Computed values

cubic ordered Hg0.75Zn0.25S (P-43m), gap: HSE06, wavelength: 589, thickness: 500 by an independent-particle absorption spectrum (r²SCAN+rVV10, shifted to HSE06's gap) => calculated absorption onset offset E_onset − Eg 0.01 eV, RI at 589 nm 2.80, birefringence (λ = 589 nm) 0.000
tetragonal AgZn2InTe4 (I-42m), gap: HSE06, wavelength: 589, thickness: 500 by an independent-particle absorption spectrum (r²SCAN+rVV10, shifted to HSE06's gap) => calculated absorption onset offset E_onset − Eg 0.06 eV, RI at 589 nm 3.30, birefringence (λ = 589 nm) 0.034
orthorhombic CdZn2O3 (Imm2), gap: HSE06, wavelength: 589, thickness: 500 by an independent-particle absorption spectrum (r²SCAN+rVV10, shifted to HSE06's gap) => calculated absorption onset offset E_onset − Eg 0.00 eV, RI at 589 nm 2.30, birefringence (λ = 589 nm) 0.015
crednerite CuMnO2, gap: own, wavelength: 589, thickness: 500 by r²SCAN+U+rVV10 => calculated absorption onset offset E_onset − Eg 0.26 eV, calculated EP at the smallest direct gap 0.26 eV, RI at 589 nm 2.87, birefringence (λ = 589 nm) 1.110